Simulation summary

| Formula | Space group | Method | Enthalpy of mixing ΔH_mix from the R3m end members SiP and SnP [meV atom⁻¹] |
|---|---|---|---|
| ordered Sn₀.₅Si₀.₅P | Cm | r2SCAN+rVV10 | 29.39 |